{"formula": "gaseous GaMe2(PH3)⁻", "case": "singlet, in loosely held pieces, anion of: dimethyl(phosphine)gallium", "xc": "ωB97X-D3(BJ)", "d_min(Ga–C) [Å]": 2.087, "distance between Ga and P [Å]": 4.579}